Calculated properties

| Compound | Symmetry | Functional | Remark | Result |
|---|---|---|---|---|
| orthorhombic Pr3GaSe2 | Immm | Boltzmann equation in r²SCAN | without scattering by electrons; metallic, and in good metals electrons carry most of the heat; the lattice part leaves out scattering by electrons, so may be too high | r2SCAN Boltzmann-transport lattice thermal conductivity anisotropy (highest/lowest direction) at 300 K 1.46; r2SCAN phonon thermal conductivity κph in the direction of poorest heat conduction at 300 K 11.9 W/(m K); directionally averaged lattice thermal conductivity κL at 300 K from the r2SCAN phonon BTE 14.22 W/(m K) |
| β-PbO2 | - | Boltzmann equation in r²SCAN | without scattering by electrons | r2SCAN Boltzmann-transport lattice thermal conductivity anisotropy (highest/lowest direction) at 300 K 1.24; r2SCAN BTE phonon thermal conductivity κph in the direction of poorest heat conduction at 300 K 11.78 W/(m K); average κL (r2SCAN, 300 K) 12.74 W/(m K) |
| stannite Cu2ZnSiTe4 | I-42m | Boltzmann equation in r²SCAN | - | r2SCAN Boltzmann-transport lattice thermal conductivity anisotropy (highest/lowest direction) at 300 K 1.27; r2SCAN BTE phonon thermal conductivity κph in the direction of poorest heat conduction at 300 K 7.32 W/(m K); mean phonon Γ/ω (r2SCAN, 300 K) 1.0 %; directionally averaged lattice thermal conductivity κL at 300 K from the r2SCAN phonon BTE 8.63 W/(m K) |
| FeCr2Se4 | C2/m | Boltzmann equation in r²SCAN | without scattering by spins | r2SCAN Boltzmann-transport lattice thermal conductivity anisotropy (highest/lowest direction) at 300 K 1.60; r2SCAN BTE phonon thermal conductivity κph in the direction of poorest heat conduction at 300 K 2.27 W/(m K); average κL (r2SCAN, 300 K) 3 W/(m K) |
| monoclinic Gd5Ru2O12 | C2/m | Boltzmann equation in r²SCAN | without scattering by spins | r2SCAN Boltzmann-transport lattice thermal conductivity anisotropy (highest/lowest direction) at 300 K 1.42; r2SCAN BTE phonon thermal conductivity κph in the direction of poorest heat conduction at 300 K 8.10 W/(m K); directionally averaged lattice thermal conductivity κL at 300 K from the r2SCAN phonon BTE 9.52 W/(m K) |
| monoclinic SnSbTe3 | P21/m | Boltzmann equation in r²SCAN+rVV10 | without scattering by electrons; metallic, and in good metals electrons carry most of the heat; the lattice part leaves out scattering by electrons, so may be too high | r2SCAN Boltzmann-transport lattice thermal conductivity anisotropy (highest/lowest direction) at 300 K 3.65; r2SCAN BTE phonon thermal conductivity κph in the direction of poorest heat conduction at 300 K 0.61 W/(m K); directionally averaged lattice thermal conductivity κL at 300 K from the r2SCAN phonon BTE 1.64 W/(m K) |
| rhombohedral MnTi3Se6 | R-3 | Boltzmann equation in r²SCAN | without scattering by electrons or spins | r2SCAN Boltzmann-transport lattice thermal conductivity anisotropy (highest/lowest direction) at 300 K 2.03; r2SCAN BTE phonon thermal conductivity κph in the direction of poorest heat conduction at 300 K 1.53 W/(m K); average κL (r2SCAN, 300 K) 2.59 W/(m K) |
| cubic Mg2GeO4 | Fd-3m | Boltzmann equation in r²SCAN | - | r2SCAN Boltzmann-transport lattice thermal conductivity anisotropy (highest/lowest direction) at 300 K 1.00; r2SCAN BTE phonon thermal conductivity κph in the direction of poorest heat conduction at 300 K 34.25 W/(m K); mean phonon Γ/ω (r2SCAN, 300 K) 0.8 %; directionally averaged lattice thermal conductivity κL at 300 K from the r2SCAN phonon BTE 34.25 W/(m K) |